Compound  Case  Functional  Remark  Harmonic frequency [cm^-1]
α-cristobalite SiO2(101) with 4.9 single silanols per nm²  band of the bend of OH bonded to C and Hf (mixed with the wag of CH2 bonded to C and O; twist of CH2 bonded to C and O; the higher in wavenumber of 2 such; one mode per cell) at the reacting site after the step O-HfCl3* + glycol → O-HfCl2(OCH2CH2OH)* + HCl (earlier: HfCl4 binds at O-H and loses Cl as HCl), 1.6 nm² cell  rev-vdW-DF2  such values missed their lab check in r2SCAN+rVV10; the product may have lower forms  1156